crystal  system  theory  remark  result
amorphous In-Ga-Zn-O (In:Ga:Zn = 2:1:1)  In atom (neighbours O at 2.04, 2.08, 2.10 and 2.34 Å; H at 1.88 Å; nearest metal Ga at 3.14 Å; 1.88 Å from the defect) at an O vacancy holding two H (charge +2; as one H on metal and a hydroxyl; the missing O was bonded to 4 In; nearest metals In at 2.0 Å, In at 2.3 Å, In at 2.4 Å, In at 2.7 Å and In at 3.6 Å)  LAK ΔSCF on r²SCAN geometries  not checked against measurements; a learned potential made the glass; without the cell's charged background, about 0.2 eV higher per unit of positive charge  In 3d chemical shift in binding energy, referenced to the average of all In sites in the defect-free film 0.16 eV
CH2C(a) → CH2(a) + C(a), Al3Sc(111), Al/Sc termination  -  harmonic transition-state theory on rev-vdW-DF2  this method missed its lab check on barriers  log10(k1/s⁻¹), forward step, T = 200 °C -3.9; log10(k1/s⁻¹), forward step, T = 300 °C -0.9; log10(k1/s⁻¹), forward step, T = 400 °C 1.2